Simulation summary

According to PBEsol+D3, S (P3<sub>2</sub>21, #154) has a lowest zone-center optical phonon frequency (negative if imaginary) of 24.22 cm^-1.